## tetragonal ZnIn₂GeN₄ (I4̄2m)
HSE06 with spin-orbit coupling where it matters, over all directions results
electron effective mass: 0.14 m₀